compound & space group & case & method & Seebeck coefficient at 300 K and a carrier concentration of 1e+18 cm⁻³ [uV/K] & Seebeck coefficient at 300 K and a carrier concentration of 1e+19 cm⁻³ [uV/K] & Seebeck coefficient at 300 K and a carrier concentration of 1e+20 cm⁻³ [uV/K] \\
\hline
tetragonal HgIn2Se4 (mercury indium selenide) & I-4, no. 82 & conduction-band electrons & r²SCAN + SOC & -226 & -79 & -23 \\
orthorhombic La2SnO5 (lanthanum tin oxide) & Pbam, no. 55 & conduction-band electrons & HSE06 + SOC & -379 & -191 & -60 \\